| Crystal | Space group | System | Method | Remark | Energy of substitution [eV] |
|---|---|---|---|---|---|
| barium orthostannate | #55 | Ga_{Sn}, 1 in 4 | SevenNet-0 (machine-learned potential) | - | 0.2 |
| AuBr | P42/ncm | Pb substituting for Au, under -1.6% of biaxial strain in the (001) plane, 1 in 16 | PET-OMat-S+D3(BJ) (machine-learned potential) | - | -0.8 |
| rocksalt silver iodide | - | Ca_{Ag}, 1 in 16 | PET-OMat-S (machine-learned potential) | - | -3.0 |
| Rb5CuSe3 | P31m | Te substituting for Se, 1 in 9 | PET-OMat-S (machine-learned potential) | - | 0.2 |
| silver sodium bromide (AgNaBr₂) | #166 | Se_{Br}, 1 in 14 | PW91 | doubtful: it includes the strain energy of another functional's geometry | 2.0 |
| zirconium titanium nitride (ZrTiN₂) | #123 | B_{N} (next to 2 Ti and 4 Zr), 1 in 16 | DFT (PBE) | - | 2.5 |
| LiAuS | Fddd | Zn substituting for Li, 1 in 8 | PBE+D3 | doubtful: it includes the strain energy of another functional's geometry | 2.4 |
| gallium aluminum antimonide (Ga₃AlSb₄) | #25 | Sn_{Sb} (next to 2 Al and 2 Ga), 1 in 16 | PBE+D3 | doubtful: it includes the strain energy of another functional's geometry | 0.7 |